Calculated properties

With DFT (LDA), we obtain for monoclinic (P21/c) ZrO2 with Ca on 3.12% of the cation sites and compensating vacancies on 1.56% of the O sites (clamped to the polar phase's (111) plane at +1% biaxial strain, in its own lowest orientation, one quasi-random Zr31CaO63 cell) (remark: not checked against measurements) an energy above the polar Pca2_1 film of 24.0 meV per formula unit.